With Boltzmann equation in PET-MAD, on a structure that the potential relaxed and DFT didn't, we obtain for ZnAl2SnN4 (#111) (temperature: 300, grain: 20) a mean lattice thermal conductivity in grains of 20 nm at 300 K by the Boltzmann equation in a learned potential of 11.21 W/(m K).
With Boltzmann equation in PET-MAD, on a structure that the potential relaxed and DFT didn't, we obtain for gallium mononitride (temperature: 300, grain: 20) a mean lattice thermal conductivity in grains of 20 nm at 300 K by the Boltzmann equation in a learned potential of 21.06 W/(m K).
Calculations on GaAl4N5 (R3m) (temperature: 300, grain: 20) with Boltzmann equation in PET-MAD, on a structure that the potential relaxed and DFT didn't yield a mean lattice thermal conductivity in grains of 20 nm at 300 K by the Boltzmann equation in a learned potential of 21.65 W/(m K).
With Boltzmann equation in PET-MAD, on a structure that the potential relaxed and DFT didn't, we obtain for MgZnO2 (#156) (temperature: 300, grain: 20) a mean lattice thermal conductivity in grains of 20 nm at 300 K by the Boltzmann equation in a learned potential of 12.37 W/(m K).
With Boltzmann equation in PET-MAD, on a structure that the potential relaxed and DFT didn't, we obtain for InGaO3 (P63/mmc) (temperature: 300, grain: 20) a mean lattice thermal conductivity in grains of 20 nm at 300 K by the Boltzmann equation in a learned potential of 6.87 W/(m K).
With Boltzmann equation in PET-MAD, on a structure that the potential relaxed and DFT didn't, we obtain for TaIrGe (#216) (temperature: 300, grain: 20) a mean lattice thermal conductivity in grains of 20 nm at 300 K by the Boltzmann equation in a learned potential of 7.05 W/(m K).
With Boltzmann equation in PET-MAD, on a structure that the potential relaxed and DFT didn't, we obtain for zinc silicon nitride (#122) (temperature: 300, grain: 20) a mean lattice thermal conductivity in grains of 20 nm at 300 K by the Boltzmann equation in a learned potential of 6.10 W/(m K).
With Boltzmann equation in PET-MAD, on a structure that the potential relaxed and DFT didn't, we obtain for CdIn2GeN4 (I-42m) (temperature: 300, grain: 20) a mean lattice thermal conductivity in grains of 20 nm at 300 K by the Boltzmann equation in a learned potential of 5.38 W/(m K).
Calculations on boron nitride (#194) (temperature: 300, grain: 20) with Boltzmann equation in PET-OMAD, on a structure that the potential relaxed and DFT didn't yield a mean lattice thermal conductivity in grains of 20 nm at 300 K by the Boltzmann equation in a learned potential of 43.76 W/(m K).
Calculations on MgZn4S5 (#119) (temperature: 300, grain: 20) with Boltzmann equation in PET-MAD, on a structure that the potential relaxed and DFT didn't yield a mean lattice thermal conductivity in grains of 20 nm at 300 K by the Boltzmann equation in a learned potential of 3.41 W/(m K).
Calculations on zinc-blende BeS (F-43m) (temperature: 300, grain: 20) with Boltzmann equation in PET-MAD, on a structure that the potential relaxed and DFT didn't yield a mean lattice thermal conductivity in grains of 20 nm at 300 K by the Boltzmann equation in a learned potential of 21.81 W/(m K).
With Boltzmann equation in PET-MAD, on a structure that the potential relaxed and DFT didn't, we obtain for GaAlP2 (#160) (temperature: 300, grain: 20) a mean lattice thermal conductivity in grains of 20 nm at 300 K by the Boltzmann equation in a learned potential of 7.72 W/(m K).